DFT-PBEsol predicts that Ba-site La (La$_{\mathrm{Ba}}$) in tetragonal Ba$_2$MgZn$_3$Si$_4$ (P-4m2) (site fraction 1/8) has a density of states within about 0.4 eV of the Fermi level of 0.233 states/eV per atom. DFT (r2SCAN) gives orthorhombic Pt$_5$PdNi$_6$ (Immm) a density of states within about 0.4 eV of the Fermi level of 1.059 states/eV per atom, a spin polarisation near the Fermi level of -61.46 % and a largest spin moment on one atom of 0.955 μB.